## zero-bias junction of w-Ga0.67Sc0.33N(0001) with C-terminated TiC(111) on both sides, 8 cation planes thick, ordered alloy with zigzag chains of the rarer cation, rock-salt TiC strained to fit the film, single domain, at the interface that the polarization points away from
r²SCAN+rVV10 results
remark: not checked against measurements; the electrode is strained by up to 6.3%; an electrode reconstructed; an interface reacted
areal density of Sc(film)–Ti(electrode) contacts: 10.6 per nm²
minimum Sc(film)–Ti(electrode) interatomic distance d_min: 3.27 Å
average length of interfacial contacts between Sc atoms of the film and Ti atoms of the electrode: 3.47 Å